Calculated properties

Calculations on 6H-Ba3InIr2O9 with r2SCAN (remark: the magnetic order is undecided) yield a highest magnetic moment on any atom of 0.17 μB, a saturation magnetisation μ_0M_s of 0.00 T, a magnitude of the spin polarization at the Fermi level of 0.00 % and an energy change from FM to the most stable non-FM ordering of -3 meV per magnetic atom.
Calculations on Sc5SiTe4 in R-3m with r²SCAN+rVV10 yield a net magnetization of 0.00 μB per atom.
Calculations on Y5Sn3 in P63/mcm (no spin) with r²SCAN+rVV10 yield a calculated band-gap energy of 0.00 eV.
Experiment gives PbBi4Te7 (P-3m1) a formation enthalpy of -253 kJ/mol (298 K). With optB86b-vdW, we obtain for PbBi4Te7 in P-3m1 a ΔEf of -0.25 eV per atom.
Calculations on the (100) surface of Y4As3S in I4/mmm with r2SCAN yield a WF of 3.22 eV.
With HSE06, we obtain for BiGaO3 in R3c a calculated band-gap energy of 4.44 eV.
With r2SCAN, we obtain for Y2Al3 in Immm an average volume per atom of 22.8 Å³/atom.
With HSE06, we obtain for BiAlTeO6 in P-31c a calculated minimum direct band gap of 4.11 eV, a calculated band gap with SOC of 3.33 eV, a volumetric mass density of 6.84 g cm⁻³ and an energy above the lowest-energy combination of other phases of -29 meV/atom.